First-principles data

monoclinic BLa2Pt4 (space group P2_1/m) by r2SCAN → volume 20 Å³/atom
tetragonal SV54 (space group P4/mmm), no spin by r2SCAN → volume 13 Å³/atom